Compound; Symmetry; Functional; Hole mass (in the ab plane) [m_e]; Hole mass (along c) [m_e]
CsCo2AsBr8; R-3; r2SCAN+U+rVV10; 6.7; 18